Calculated properties

When a neutral Sn vacancy in SrPd2GaSn (space group P4/nmm) (30-atom cell, from the pure elements) is calculated with DFT (PBEsol), the energy of formation is 2.3 eV. When a neutral In interstitial in Sr6AgIn (space group C2/m) (32-atom cell, from the pure elements) is calculated with r2SCAN+SOC (remark: doubtful: it includes the strain energy of another functional's geometry), the energy of formation is -0.6 eV.